DFT results

With r²SCAN+rVV10, we obtain for a freestanding (101)-oriented tetragonal HfO2 (P42/nmc) thin film with a thickness of 5 cation layers (indexed on a 3.6 × 3.6 × 5.2 Å cell, with 1 NH3 taken up on each face per 45 Å² cell) (remark: the same calculation in HSE06 missed its lab check; it may have no barrier to the lower form; sensitive to the arrangement of H; only metastable; the k-mesh can miss a band edge) an ionization energy from the bulk VBM averaged over both surfaces of 6.29 eV.
With r²SCAN+rVV10, we obtain for a free-standing (001) film of 6 cation layers cut from monoclinic (P21/c) ZrO2 (with 1 × (3 O replaced by 2 N) on each face per 27 Å² cell) (remark: the same calculation in HSE06 missed its lab check; the k-mesh can miss a band edge) an ionization energy from the bulk VBM averaged over both surfaces of 7.90 eV.